Computed values

- Ta5Mo(010) surface [Cmmm], 6.9 Å film: HISS D(E) averaged from about 0.2 eV below to about 0.2 eV above EF 1.012 states/eV per atom
- Ba3Ga2Ge2(010) surface [Immm], 10.0 Å film: WC D(E) averaged from about 0.2 eV below to about 0.2 eV above EF 0.599 states/eV per atom
- IrSn4(100) surface [P4/nbm], 6.3 Å film: PBEsol D(E) averaged from about 0.2 eV below to about 0.2 eV above EF 0.539 states/eV per atom
- TiPd2In [P63/mmc], (10-10) surface, 11.4 Å film: PBEsol D(E) averaged from about 0.2 eV below to about 0.2 eV above EF 0.750 states/eV per atom
- Sc2TaNbGe2 [P-4m2]: r2SCAN+SOC D(E) averaged from about 0.2 eV below to about 0.2 eV above EF 0.917 states/eV per atom
- Ni7As2Te(100) surface [I4/mmm], 5.7 Å film: HSE06 D(E) averaged from about 0.2 eV below to about 0.2 eV above EF 0.356 states/eV per atom
- CoPd2(001) surface [I4/mmm], 16.6 Å film: HSE06 D(E) averaged from about 0.2 eV below to about 0.2 eV above EF 0.287 states/eV per atom, electron spin polarization in an energy window around EF -21.45 %, largest atomic spin magnetic moment 2.460 Bohr magnetons
- WSi2C3, (010) film, about 14 Å thick (on the ordered crystal's own axes), with Sn for the outermost C: HISS D(E) averaged from about 0.2 eV below to about 0.2 eV above EF 0.202 states/eV per atom
- CaNiGe [P4/nmm], (100) surface, 12.4 Å film: r2SCAN D(E) averaged from about 0.2 eV below to about 0.2 eV above EF 0.665 states/eV per atom
- YTi2Rh2(100) surface [I4/mmm], 4.2 Å film: PBEsol D(E) averaged from about 0.2 eV below to about 0.2 eV above EF 1.213 states/eV per atom
- NbMo(100) surface [P4/nmm], 6.8 Å film: HSEsol D(E) averaged from about 0.2 eV below to about 0.2 eV above EF 0.819 states/eV per atom
- Hf2InN [R3m]: PBEsol D(E) averaged from about 0.2 eV below to about 0.2 eV above EF 0.377 states/eV per atom, Fermi-surface average of vF 4.595 10⁵ m/s, Voigt–Reuss–Hill shear modulus 94.49 GPa, Hill-averaged Young's modulus 235.5 GPa, elastic stiffness coefficient c11 286.8 GPa, elastic stiffness coefficient c12 74.85 GPa